Computed values

Within r2SCAN, Zr4Pt2O (space group I4/mmm, tetragonal) is found to have an average net Bader charge per Zr atom of 1.66 e, an average net Bader charge per Pt atom of -2.58 e and an average net Bader charge per O atom of -1.49 e.
AgInO(SO4) (space group C2/c) was studied in HSE06, where its calculated VBM–CBM gap equals 3.42 eV.
Within r2SCAN, Ca2Ni4PtGe3 (space group P-4m2, tetragonal) is found to have a volume-normalised absorption cross-section of a small spherical particle in water over 400–700 nm of 24 μm²/μm³ and a volume-normalised absorption cross-section of a small spherical particle in water over 700–1350 nm of 5.8 μm²/μm³.
Gd3CuO6 (space group P-1, triclinic) was studied in r2SCAN, where its average net Bader charge per Gd atom equals 2.14 e, its average net Bader charge per Cu atom equals 1.24 e and its average net Bader charge per O atom equals -1.28 e.
ScZr3F15 (space group R-3c) was studied in r²SCAN shifted to the HSE06 gap, where its photon energy hν at the 1 per micron onset of direct absorption equals 7.98 eV, its calculated offset of the absorption onset above the band gap equals 0.08 eV, its photon energy hν at the 10 per micron onset of direct absorption equals 8.41 eV, its optical absorption coefficient for vertical transitions at a wavelength of 589 nm equals 0.00 per μm and its maximum theoretical PV efficiency for a 0.5-micrometer-thick absorber (direct absorption only) equals 0.0 %.
Mg2SnSiN4 (space group I-42m) was studied in r2SCAN, where its conduction-band effective mass equals 0.26 m_e.
KBaHg4 (space group Imm2) was studied in r2SCAN, where its ωp equals 3.16 eV, its root-mean-square Fermi velocity equals 4.32 ×10⁵ m/s, its product of resistivity and mean free path equals 23.7 ×10⁻¹⁶ Ω m², its lowest Drude plasma frequency equals 2.99 eV, its maximum Drude plasma frequency equals 3.29 eV and its ρλ along the most favorable axis equals 23.3 ×10⁻¹⁶ Ω m².
Within r2SCAN, Li2CaTa2O7 (space group Pnma) is found to have a mh* along b of 3.7 m_e, a mh* along a of 5.6 m_e and an effective mass of holes in the c direction of 8.0 m_e.
Within r2SCAN, K3Tl3PtO8 (space group R-3m, rhombohedral) is found to have an average volume per atom of 16.2 Å³ per atom.
Within r2SCAN, La2Ni2Ag3 (space group C2/m, monoclinic) is found to have an unscreened Drude plasma energy of 3.29 eV, a lowest bare plasma energy over all polarisations of 2.57 eV, an energy of the lowest-lying plasmon of 10.51 eV, a −ε1/ε2 at 633 nm of 0.06, a solar absorptance of an opaque sample of 42 % and a visible light transmittance of a 10 nm film of 22 %.
Sr2Mg3Pt2 (space group C2/m) was studied in r2SCAN, where its minimum Mg–Pt interatomic distance equals 2.74 Å and its minimum Sr–Pt interatomic distance equals 3.19 Å.
K2MnF6 (space group P63mc, hexagonal) was studied in r²SCAN+U, where its minimum Mn–F interatomic distance equals 1.81 Å and its minimum K–F interatomic distance equals 2.81 Å.
Within r2SCAN, CrPd9Sn2 (space group P4/mmm, tetragonal) is found to have a G of 53.1 GPa, a Young's modulus of 144 GPa, a Poisson ratio of 0.36, a mass per unit volume of 11.1 g/cc, an inverse volume compressibility of 166 GPa and a Ranganathan–Ostoja-Starzewski anisotropy index of 0.98.
MgTi2Pd8 (space group C2/m, monoclinic) was studied in r2SCAN, where its Fermi-level density of states equals 0.62 per eV per atom.
Within r2SCAN, Bi4Cu3V2O14 (space group P-1) is found to have an electric field gradient (EFG) Vzz at vanadium nuclei of 1.70 ×10²¹ V/m², a ηQ(V) of 0.23, a size of the V NMR quadrupolar coupling CQ of 2.13 MHz and a V NQR frequency ν_NQR (highest line) of 0.455 MHz.
Ba3ZnGe3 (space group C2/m, monoclinic) was studied in r2SCAN, where its electric field gradient (EFG) Vzz at zinc nuclei equals -2.63 ×10²¹ V/m², its ηQ(Zn) equals 0.47, its size of the Zn NMR quadrupolar coupling CQ equals 7.75 MHz and its Zn NQR frequency ν_NQR (highest line) equals 2.23 MHz.
Within r2SCAN, Sc3IrGe3 (space group Cmcm, orthorhombic) is found to have a Sc 3d partial density of states at the Fermi level per eV per Sc atom of 1.01, an Ir 5d partial density of states at the Fermi level per eV per Ir atom of 0.61, a Ge 4s partial density of states at the Fermi level per eV per Ge atom of 0.034 and a Ge 4p partial density of states at the Fermi level per eV per Ge atom of 0.18.
SrIn2P2 (space group P63/mmc, hexagonal) was studied in r²SCAN+rVV10, where its DOS effective mass md* of the conduction band equals 0.11 m_e, its effective density of states in the conduction band at room temperature equals 9.6e+17 cm⁻³, its energy offset of the second conduction band from the first equals 0.66 eV, its hole effective mass equals 0.19 m_e, its hole density-of-states effective mass equals 0.30 m_e and its effective density of states at the valence band edge at room temperature equals 4.1e+18 cm⁻³.
Ba2NiH6 (space group Cmce, orthorhombic) was studied in r2SCAN, where its minimum Ni–H interatomic distance equals 1.53 Å and its minimum Ba–H interatomic distance equals 2.61 Å.
Ra3Fe3TaSi2O14 (space group P321, trigonal) was studied in HSE06, where its largest magnitude of the magnetisation integrated over one Fe-centred atomic sphere equals 3.84 μB and its largest magnitude of the magnetisation integrated over one O-centred atomic sphere equals 0.16 μB.
BaPb (space group Cmcm, orthorhombic) was studied in r2SCAN, where its G equals 15.5 GPa, its Young's modulus equals 39.0 GPa, its Poisson ratio equals 0.26, its mass per unit volume equals 6.85 g/cc, its inverse volume compressibility equals 27.0 GPa and its Ranganathan–Ostoja-Starzewski anisotropy index equals 0.78.
LiAg3Pt2O6 (space group C2/m, monoclinic) was studied in r2SCAN, where its energy separation between the two highest valence bands equals 0.00 eV.
Within r2SCAN, Cr3Pt (space group Pm-3n) is found to have an average net Bader charge per Cr atom of 0.62 e and an average net Bader charge per Pt atom of -1.87 e.
Within r²SCAN+SOC, C12H8N2O4S (space group C2/c, monoclinic) is found to have a r²SCAN energy gap with spin-orbit interaction of 1.89 eV.